First-principles data

zircon-type HfSiO4, (Al_Si + V_O) complex, charge +1, atom: Hf with 7 O at 2.00 to 2.26 Å, 2.3 Å from the defect
functional: r²SCAN ΔSCF
remark: such values missed their lab check, which had only other elements; the frozen core may make Hf's shifts 10 to 20% too large
Hf 4f binding energy shift with respect to the pristine bulk: 0.59 eV
initial-state contribution to the Hf 4f core-level shift relative to the perfect crystal: 0.59 eV
final-state relaxation contribution to the Hf 4f BE shift from the perfect-lattice value: 0.00 eV

amorphous In-Zn-O with In:Zn = 1:5, Zn atom (bonded to 4 O at 1.94 to 2.06 Å), non-defective cell, melt-quench realization 3
functional: LAK on r²SCAN geometries
remark: such values missed their lab check; a learned potential made the glass
⁶⁷Zn quadrupole coupling constant (C_Q): 19.8 MHz

C2H2_ad → 2 CH_ad on Rh(100)
functional: harmonic transition-state theory on r²SCAN+rVV10//rev-vdW-DF2
remark: the same calculation in rev-vdW-DF2 missed its lab check on barriers
log10 k_fwd (s⁻¹) at 200 °C: 1.0
log10 k_fwd (s⁻¹) at 300 °C: 3.1
log10 k_fwd (s⁻¹) at 400 °C: 4.6
log10(k_rev/s⁻¹) at 300 °C, per site at unit coverages: -3.6
log10 of the reaction probability per gas-surface collision at 300 °C: 0.0

diffusion of subsurface N toward the Ru(10-11) surface, surface coverage of 10.6 N atoms per nm², 7 per supercell, most weakly adsorbed atom going from its most favorable site no deeper than 2.15 Å to its most favorable surface site, the rest left on the surface
functional: rev-vdW-DF2
remark: not checked against measurements; the highest saddle may be that of a move along the surface
Ea (overall, without ZPE): 1.20 eV
zero-point energy correction to the barrier: -0.05 eV
pre-exp. factor (300 °C): 1.1e+13 s⁻¹

V2AlC (P63/mmc, #194), interstitial molybdenum diffusion
functional: optB86b-vdW on r²SCAN geometries
remark: not checked against measurements
Em in the (001) plane: 0.76 eV
Em (3D), upper bound: 5.54 eV
formation energy of the highest transition state for Mo migration, referenced to bulk Mo: 5.07 eV

CuAl2 (I4/mcm), Cd migration by the vacancy mechanism, on Al's site, paired with a vacancy of Al, rich limits set by the pure elements or spontaneous vacancies, ignoring other compounds
functional: RPBE on r²SCAN geometries
remark: the same calculation in r2SCAN missed its lab check; an upper bound; diffusion in real samples may be far faster
Cu-rich activation energy for diffusion via equilibrium vacancies: 1.51 eV
Al-rich activation energy for diffusion via equilibrium vacancies: 1.74 eV

cleavage of adsorbed SiH3Cl to adsorbed SiH2Cl plus adsorbed H on Ru/Si-terminated CsCl-type RuSi(110) precovered to 2.1 tmm per nm², 0.97 nm² cell, tmm: trimethylenemethane
functional: harmonic transition-state theory on r²SCAN+rVV10//rev-vdW-DF2
remark: the same calculation in rev-vdW-DF2 missed its lab check on clean surfaces' barriers
log10(k_rev/s⁻¹) at 300 °C, per site at unit coverages: 8.2
log10(reaction probability per collision from the gas) at 300 °C, site blocking by the layer ignored: 0.0

gas-phase conversion of HfF3I to HfF2I2 via protonolysis by HI with release of HF
functional: ωB97M-V//ωB97X-D3(BJ)
remark: this method missed its lab check on activation energies; the saddle lies below the separated products
ΔH‡(298 K) relative to separated reactants on the singlet surface: 34.5 kJ/mol